Rh3Ir (P63/mmc, #194) by PBEsol => crystal density 15.20 g/cc, mean distance to the closest neighbouring atom 2.673 angstrom, a 5.390 angstrom, unit-cell edge length c 4.349 angstrom, average distance from the Ir site to its 12 nearest neighbors 2.684 angstrom
Ta3V2Mo4 (P-3m1) by r2SCAN => crystal density 12.02 g/cc, mean distance to the closest neighbouring atom 2.686 angstrom, a 4.476 angstrom, unit-cell edge length c 8.194 angstrom, average distance from the V site to its 14 nearest neighbors 2.916 angstrom
PbLi4P2 (Cmmm) by r2SCAN+D3(BJ) => crystal density 4.043 g/cc, a 4.806 angstrom, unit-cell edge length b 10.63 angstrom, unit-cell edge length c 4.773 angstrom, average distance from the Pb site to its 16 nearest neighbors 3.264 angstrom
Ga3Al2N2Sb3 (I-4m2, #119) by PBEsol => crystal density 5.464 g/cc, mean distance to the closest neighbouring atom 2.245 angstrom, a 3.700 angstrom, unit-cell edge length c 29.14 angstrom, average distance from the N site to its 4 nearest neighbors 2.029 angstrom